NiMn2SnO6 [R3], +1.5% biaxial strain in the (0001) plane | MS2 | highest spin magnetic moment among all atomic sites: 4.105 μ_B
tetragonal Sn2LaKO6 [#123], (001) biaxial strain, ε = +2.4% | r2SCAN | volume: 13.9 Å³/atom